{"compound": "PdAl2", "space_group": "Fm-3m, no. 225", "system": "substitutional lithium on the palladium site, sublattice concentration 1/8", "method": "PBEsol", "substitution energy E_sub [eV]": 2.56}
{"compound": "tetragonal BaO2", "system": "substitutional boron on the oxygen site, sublattice concentration 1/16", "method": "PBEsol", "substitution energy E_sub [eV]": 3.11}
{"compound": "YZr4Ru5", "space_group": "P4/mmm, no. 123", "system": "(101) face, t_film = 9.6 Å", "method": "r2SCAN", "density of electronic states g(E) within roughly 0.2 eV on either side of the Fermi level [states/eV per atom]": 0.397}
{"compound": "Ni3Au5", "space_group": "Cmmm", "system": "Ag substituting for Ni (next to 8 Au and 4 Ni), 1 in 12", "method": "r2SCAN", "density of electronic states g(E) within roughly 0.4 eV on either side of the Fermi level [states/eV per atom]": 0.777, "electron spin polarization in an energy window around E_F [%]": -58.80, "largest on-site spin moment [μB]": 0.769}